Calculated properties

O/Co(1 ML)/Cu/Co(0001) system subjected to -2% strain by the mean of r2SCAN and BEEF-vdW → adsorption energy E_ads of O at 1/4 monolayer -2.65 eV, Φ(1/4 ML) − Φ(clean) 0.34 eV, ΔE for exchanging the top two layers in the presence of oxygen 0.41 eV/atom
chemisorbed O on 1 ML of Ti on Pt-covered Pd(111) strained by +3% by RPA (VASP, free layers: 2, layers: 4) → adsorption energy E_ads of O at 1/4 monolayer -6.49 eV
oxygen on Pt(111) at -1% strain by the mean of r2SCAN and BEEF-vdW → adsorption energy E_ads of O at 1/4 monolayer -0.96 eV, O adsorption energy (θ = 1/4 → 1/2 ML) -0.38 eV, differential adsorption energy of oxygen on going from 1/2 to 1 monolayer 0.8 eV, Φ(1/4 ML) − Φ(clean) 0.11 eV, O–surface stretching frequency at 1/4 ML 466 cm^-1, ΔE for exchanging the top two layers in the presence of oxygen 0.00 eV/atom
O/Mo(1 ML)/W/Mo(110) system subjected to +1.6% strain by the mean of r2SCAN and BEEF-vdW → adsorption energy E_ads of O at 1/4 monolayer -4.31 eV, O–surface stretching frequency at 1/4 ML 476 cm^-1, ΔE for exchanging the top two layers in the presence of oxygen 0.12 eV/atom